Calculated properties

MS-PBEl gives chalcopyrite magnesium silicon diphosphide (uniaxial ε_[100] = +3%, ε⊥ = 0) a strain energy of 7.355 meV/atom and a longitudinal stress in uniaxial tension (+) or compression (−) of 3.717 GPa. r2SCAN gives InLaSe3 (space group Pnma) a mass per unit volume of 6.066 g/cc, a mean nearest-neighbor separation of 2.771 Å, an a of 7.725 Å, a lattice constant b of 10.03 Å, a unit cell dimension c of 6.935 Å and a mean distance between the indium site and the 6 closest atoms of 2.753 Å. Experiment gives InLaSe3 (hexagonal) a density of 5.78 g/cm³ (directly measured density, not X-ray). PET-MAD-S 1.6 (machine-learned potential) predicts that Hg2Mg4Se4TeS (space group Cm) has a lowest q = 0 optical phonon frequency ν_opt (minus sign if imaginary) of 25.70 cm^-1. Stillinger-Weber (force field) predicts that Hg4SSe2Te (space group R3m) (remark: without LO-TO splitting) has a highest optical phonon frequency at Γ of 330 cm^-1. r2SCAN predicts that AlIrS (space group Pmn21) has a volume per atom of 16.3 Å3/atom. PBEsol gives HfK2F4Cl2 (space group C2/m) a direction-averaged optical dielectric constant of 2.417 and a n∞ (orientational average) of 1.555. TM gives ZnCuTi4 (space group P4/mmm) a density of states N(E) averaged over approximately EF ± 0.4 eV of 0.852 states/eV per atom. HSE06 gives Hf2Sn (space group Cmmm) (-1% biaxial strain in the (100) plane) a lowest q = 0 optical phonon frequency ν_opt (minus sign if imaginary) of 88.33 cm^-1. DD-r2SCANH predicts that wurtzite beryllium selenide (strained +4.5% in shear between [1-100] and [11-20]) has a calculated lowest direct band-gap energy E_dir of 5.280 eV. As measured, unstrained BeSe (zincblende, F-43m) has a smallest direct gap of 5.5 eV (direct gap at zone centre). r2SCAN gives ScTiAg (space group P4/nmm) a mass per unit volume of 5.794 g/cc, a mean nearest-neighbor separation of 2.890 Å, an a of 3.073 Å, a unit cell dimension c of 12.18 Å and a mean distance between the silver site and the 13 closest atoms of 3.033 Å. MACE-MPA-0 (machine-learned potential) gives Hf2V2N3 (space group I4/mmm) a lowest q = 0 optical phonon frequency ν_opt (minus sign if imaginary) of 122.8 cm^-1. HISS+SOC predicts that PbGeO4 (space group P21/c) (remark: doubtful: the cell and its end members may not have kept one structure) has a ΔH_mix relative to PbO2 (Pa-3) and GeO2 (Pa-3) of 3.861 meV/atom. r2SCAN gives BiP3 (space group R3) a lowest q = 0 optical phonon frequency ν_opt (minus sign if imaginary) of 122.7 cm^-1, an average lattice thermal conductivity at room temperature of 7.335 W/(m·K), a κph(300 K) perpendicular to the c axis of 6.753 W/(m·K), a lattice thermal conductivity κL along c at room temperature of 8.499 W/(m·K) and an average κL at room temperature (isotopically pure) of 7.335 W/(m·K). PBEsol gives VCsOBrCl3 (space group P1) (under biaxial strain of -1% in the (100) plane) (remark: without LO-TO splitting) a highest optical phonon frequency at Γ of 1042 cm^-1. HSE03 gives CaMgPH (space group R-3m) (-1% biaxial strain in the (11-20) plane) a calculated lowest direct band-gap energy E_dir of 2.921 eV, a strain energy of 1.264 meV/atom and a mean in-plane stress (negative in compression) of -1.111 GPa. PET-OMat-S (machine-learned potential) predicts that Al4Ru5Ta (space group P4/mmm) has a bulk modulus B of 203 GPa.